| Compound | Space group | Functional | Result |
|---|---|---|---|
| Sc₄ZrRe₂C₇ | Cmmm | r²SCAN+rVV10 | net moment 0.00 μB/atom |
| Li₂RhSi₂ | I4/mmm | r2SCAN | energy of formation -0.15 eV/atom |
| CuScTe2 | P63mc | PBE, averaged at 300 K | mean hole mass 0.39 mₑ |
| Cs₂PtI₄ | P4₂/mnm | HSE06 | calculated band gap 2.37 eV |
| LaIrB | P2₁/c | PBE | spin polarisation of the current, negative for the minority spin 0.0 % |
| SnGeO₃ | R-3 | r²SCAN+rVV10 | volume 14.6 Å³/atom |
| RbIn(OH)₄ | C2 | HSE06 | calculated band gap 5.12 eV |
| CsCaI₃ | I4/mcm | r²SCAN+rVV10 | calculated band gap 4.37 eV |